First-principles data

compound & system & functional & remark & result \\
\hline
clean TiSi2(001) with the C54 structure & reaction Ru(tmm)(CO)3 → Ru(tmm)(CO)2* + CO* (Ru(tmm)(CO)3 = tricarbonyl(trimethylenemethane)ruthenium) at a full inhibitor layer of 3-hexyne (bound by hexyne → C6H9* + H*; 2.6 per nm²), 1.57 nm² periodic slab, gas held at 10 Pa & transition-state theory on r²SCAN+rVV10 & not checked against measurements; an unconfirmed saddle; the slab has a lower form; with estimated vibrations & kB T² d ln k/dT for the reaction from the adsorbed state at 250 °C 1.51 eV; log10 of the first-order pre-exponential factor for reaction of the adsorbed species in s⁻¹ at 250 °C 11.4; common logarithm of the forward reaction rate coefficient (per second, from the adsorbed state) at 250 °C -3.1; log10 of the reverse rate constant in s⁻¹ at 250 °C 4.9; log10 of the site-normalised forward rate (s⁻¹) at 250 °C, reverse step neglected -12.4 \\
amorphous TiO2 with 4.1 OH/nm² & reaction O-H* + MoO2Cl2 → O-MoO2Cl* + HCl, 1.46 nm² periodic slab, gas held at 10 Pa & transition-state theory on ωB97M-V//r²SCAN+rVV10 & r2SCAN+rVV10 missed its lab check on sticking probabilities; a higher saddle may lie on the way; one patch of a glass that a learned potential made & kB T² d ln k/dT for the reaction from the adsorbed state at 250 °C 0.40 eV; common logarithm of the forward reaction rate coefficient (per second, from the adsorbed state) at 250 °C 9.6; log10 of the reverse rate constant in s⁻¹ at 250 °C 9.6; log10 of the reactive sticking coefficient at 250 °C 0.0 \\
amorphous SiO2 with 4.1 OH/nm² & reaction [CHO2]* + Mo(CO)6 → [CHO2]Mo(CO)5* + CO at a full inhibitor layer of HCOOH (bound by HCOOH + OH* → CHO2* + H2O; 4.1 per nm²), 1.45 nm² periodic slab, gas held at 10 Pa & transition-state theory on rev-vdW-DF2//r²SCAN+rVV10 & not checked against measurements; from a constrained structure, not a true saddle; one patch of a glass that a learned potential made; the slab has a lower form; with estimated vibrations & kB T² d ln k/dT for the reaction from the adsorbed state at 250 °C 1.36 eV; common logarithm of the forward reaction rate coefficient (per second, from the adsorbed state) at 250 °C -0.3; log10 of the reverse rate constant in s⁻¹ at 250 °C 7.5; log10 of the reactive sticking coefficient at 250 °C -13.6 \\
bare TiN(100) & reaction APTES → Si(OEt)2(C3H8N)* + OEt* (APTES = (3-aminopropyl)triethoxysilane), 1.16 nm² cell, gas at 10 Pa & transition-state theory on optB88-vdW//r²SCAN+rVV10 & r2SCAN+rVV10 missed its lab check on sticking probabilities; crowded by its periodic images & kB T² d ln k/dT for the reaction from the adsorbed state at 250 °C 0.72 eV; common logarithm of the forward reaction rate coefficient (per second, from the adsorbed state) at 250 °C 7.6; log10 of the site-normalised forward rate (s⁻¹) at 250 °C, reverse step neglected 4.2 \\
bare Ru(0001) surface & reaction BuCN → C5H8N* + H* (by C-H scission; BuCN = pentanenitrile), 1.01 nm² periodic slab, gas held at 10 Pa & transition-state theory on rev-vdW-DF2//r²SCAN+rVV10 & this method missed its lab check on sticking probabilities & kB T² d ln k/dT for the reaction from the adsorbed state at 250 °C 0.62 eV; common logarithm of the forward reaction rate coefficient (per second, from the adsorbed state) at 250 °C 6.8; log10 of the reverse rate constant in s⁻¹ at 250 °C 8.1; log10 of the reactive sticking coefficient at 250 °C 0.0 \\
amorphous Al2O3 with 7.2 OH/nm² & reaction O-H* + MoF6 → O-MoF5* + HF at a full inhibitor layer of bis(dimethylamino)dimethylsilane (bound by SiMe2(NMe2)2 + H* → SiC4H12N* + C2H7N; 1.8 per nm²), less one molecule per cell,, 1.11 nm² periodic slab, gas held at 10 Pa & transition-state theory on optB88-vdW//r²SCAN+rVV10 & not checked against measurements; one patch of a glass that a learned potential made; the slab has a lower form; with estimated vibrations & kB T² d ln k/dT for the reaction from the adsorbed state at 400 °C 0.49 eV; common logarithm of the forward reaction rate coefficient (per second, from the adsorbed state) at 400 °C 9.5; log10 of the reverse rate constant in s⁻¹ at 400 °C 5.1; log10 of the reactive sticking coefficient at 400 °C -0.7 \\
amorphous HfO2 with 6.7 OH/nm² & reaction O-H* + Hf(OtBu)4 → O-Hf(OtBu)3* + tBuOH (Hf(OtBu)4 = tetrakis(tert-butoxo)hafnium) at a full inhibitor layer of aniline (bound by aniline + OH* → C6H6N* + H2O; 4.2 per nm²), less one molecule per cell,, 1.19 nm² periodic slab, gas held at 10 Pa & transition-state theory on HSE06-D3(BJ)//r²SCAN+rVV10 & not checked against measurements; a surface atom is drawn up, over an unknown barrier; an unconfirmed saddle; crowded by its periodic images; one patch of a glass that a learned potential made; with estimated vibrations & kB T² d ln k/dT for the reaction from the adsorbed state at 250 °C 1.60 eV; common logarithm of the forward reaction rate coefficient (per second, from the adsorbed state) at 250 °C -4.6 \\
bare W(110) & reaction Hf(OtBu)4 → C16H35HfO4* + H* (by C-H scission; Hf(OtBu)4 = tetrakis(tert-butoxo)hafnium) at a full inhibitor layer of pyridine (bound by pyridine → C5H4N* + ½ H2; 4.7 per nm²), 1.48 nm² cell, gas at 10 Pa & transition-state theory on rev-vdW-DF2//r²SCAN+rVV10 & not checked against measurements; the inhibitors move aside, over an unknown barrier; with estimated vibrations & kB T² d ln k/dT for the reaction from the adsorbed state at 250 °C 2.90 eV; common logarithm of the forward reaction rate coefficient (per second, from the adsorbed state) at 250 °C -18.2; log10 of the reverse rate constant in s⁻¹ at 250 °C 10.1; log10 of the reactive sticking coefficient at 250 °C -32.5 \\
bare Cu(111) surface & reaction HfCp(NMe2)3 → C11H22HfN3* + H* (by C-H scission; HfCp(NMe2)3 = (cyclopentadienyl)tris(dimethylamido)hafnium) at a full inhibitor layer of hexanethiol (bound by HexSH → C6H13S* + ½ H2; 6.1 per nm²), less one molecule per cell,, 1.48 nm² periodic slab, gas held at 10 Pa & transition-state theory on optB88-vdW//r²SCAN+rVV10 & not checked against measurements; a lower path may exist; a surface atom is drawn up, over an unknown barrier; from a constrained structure, not a true saddle; with estimated vibrations & kB T² d ln k/dT for the reaction from the adsorbed state at 250 °C 3.39 eV; common logarithm of the forward reaction rate coefficient (per second, from the adsorbed state) at 250 °C -19.9; log10 of the reactive sticking coefficient at 250 °C -32.1 \\
hydroxylated monoclinic ZrO2(-111), with 4.5 bridging OH per nm² & reaction C3H9OSi* + H2 → C3H10OSi + H* at a full inhibitor layer of (dimethylamino)trimethylsilane (bound by SiMe3(NMe2) + H* → SiC3H9* + C2H7N; 3.0 per nm²), 1.33 nm² cell, gas at 10 Pa & transition-state theory on optB88-vdW//r²SCAN+rVV10 & r2SCAN+rVV10 missed its lab check on layers' densities and losses; a higher saddle may lie on the way; a lower path may exist & kB T² d ln k/dT for the reaction from the adsorbed state at 250 °C 1.21 eV; common logarithm of the forward reaction rate coefficient (per second, from the adsorbed state) at 250 °C -3.0; log10 of the reverse rate constant in s⁻¹ at 250 °C 11.7; log10 of the reactive sticking coefficient at 250 °C -18.5 \\
OH- and NH-terminated β-Si3N4(0001) (6.0 OH/nm², 6.0 NH/nm²) & reaction O-H* + Ru(cymene)(chd) → O-Ru(cymene)(chd·H)* (Ru(cymene)(chd) = (1,3-cyclohexadiene)(p-cymene)ruthenium), 1.50 nm² periodic slab, gas held at 10 Pa & transition-state theory on HSE06-D3(BJ)//r²SCAN+rVV10 & r2SCAN+rVV10 missed its lab check on sticking probabilities; a lower path may exist; the slab has a lower form & kB T² d ln k/dT for the reaction from the adsorbed state at 250 °C 1.56 eV; common logarithm of the forward reaction rate coefficient (per second, from the adsorbed state) at 250 °C -1.9; log10 of the reverse rate constant in s⁻¹ at 250 °C 5.7; log10 of the site-normalised forward rate (s⁻¹) at 250 °C, reverse step neglected -8.7 \\
(3 NH2 + 1 NH3) per 4 top Al atoms on AlN(0001) & reaction Ru(tmm)(CO)3 → Ru(tmm)(CO)2* + CO (Ru(tmm)(CO)3 = tricarbonyl(trimethylenemethane)ruthenium), 1.00 nm² periodic slab, gas held at 10 Pa & transition-state theory on optB88-vdW//r²SCAN+rVV10 & r2SCAN+rVV10 missed its lab check on sticking probabilities; the polar slab has an unscreened field; the saddle may be that of another motion & kB T² d ln k/dT for the reaction from the adsorbed state at 250 °C 1.63 eV; common logarithm of the forward reaction rate coefficient (per second, from the adsorbed state) at 250 °C -2.4; log10 of the reverse rate constant in s⁻¹ at 250 °C 5.7; log10 of the reactive sticking coefficient at 250 °C -14.4 \\